Compound & System & Theory & Remark & Zr 3d5/2 core ionization energy (relative to the vacuum level of the surface with no adsorbate, calibrated using one experimental peak) [eV] \\
\hline
bare m-ZrO$_{2}$($\bar{1}$11) surface & surface Zr atom (bonded to 6 O, and to Cl of the adsorbate; 1.3 Å below the adsorbate-free surface's top heavy atom; one of 2 alike) beside intact adsorbed BCl3, coverage 0.75 × 10¹⁴ cm⁻² & PBEsol ΔSCF on r2SCAN+rVV10 geometries & its lab check passed, but had no case like this; its calibration, in a metal, may not carry over; less sure for a transition metal in a compound & 186.47 \\